| compound | symmetry | system | theory | E_vac − E_VBM [eV] |
|---|---|---|---|---|
| Ba3MgS3Cl2 | P63/mcm | (10-10) surface | r2SCAN+rVV10 | 3.5 |
| BeRaSe2 | C2/c | (010) slab | r2SCAN+rVV10 | 4.0 |
| sodium fluoride | Pm-3m | (211) slab | r2SCAN meta-GGA | 6.6 |
| LaLuSe3 | Cmcm | (011) surface | r2SCAN+rVV10 | 5.9 |
| HTeY | P-6m2 | (11-20) slab | r2SCAN+rVV10 | 5.1 |
| BeK2O2 | P21/c | (010) slab | r2SCAN meta-GGA | 3.0 |
| α-caustic soda | Cmcm | (010) slab | r2SCAN+rVV10 | 4.2 |
| vanadium(II) sulfide | Pmmn | (101) slab | r2SCAN+rVV10 | 3.8 |
| BaIn2SiTe6 | I422 | (100) slab | r2SCAN+rVV10 | 5.2 |
| yttrium oxide bromide | P4/nmm | (001) slab | rev-vdW-DF2 | 7.3 |
| AlGeSe | P-3m1 | (0001) slab | r2SCAN+D4 | 4.4 |
| CsCuH2O2 | P21/c | (11-1) slab | r2SCAN+rVV10 | 4.0 |
| hafnium zirconate | P-1 | (11-1) slab | r2SCAN meta-GGA | 6.8 |
| BeCN2 | Pbcm | (001) slab | r2SCAN+rVV10 | 5.6 |
| AcCuO2 | R-3m | (01-12) slab | r2SCAN+rVV10 | 3.8 |
| AgIXe | P4/nmm | (001) slab | r2SCAN+D4 | 5.9 |